Computed values

orthorhombic manganese iron oxide MnFe₃O₅ (space group No. 63)
functional: harmonic phonons (r²SCAN+U, with PBEsol+U's Born charges)
minimum Γ-point optical phonon frequency using r2SCAN with a Hubbard U correction (imaginary modes negative): 47 cm⁻¹
ω_max(Γ) (r2SCAN+U, no LO-TO splitting): 634 cm⁻¹
min ω_ph(q) over cell-doubling q (r2SCAN+U, < 0 if imaginary): 31 cm⁻¹
largest imaginary phonon frequency (r2SCAN+U, reported as negative, 0 if none): 0 cm⁻¹
maximum phonon frequency (r2SCAN+U): 635 cm⁻¹
⟨ω_ph⟩ (r2SCAN+U): 320 cm⁻¹

tetragonal silver indium gallium telluride Ag₂InGaTe₄ (space group No. 82)
functional: strained cells' stresses (r²SCAN)
longitudinal elastic constant c_l (input to AMSET): 65 GPa

Zr3SnO (space group Cmcm)
functional: DFT-r2SCAN
E_form: -1.4 eV per atom

La5IrSe4 (space group I4/mmm)
functional: DFT-r2SCAN
mean atomic volume: 28 Å^3/atom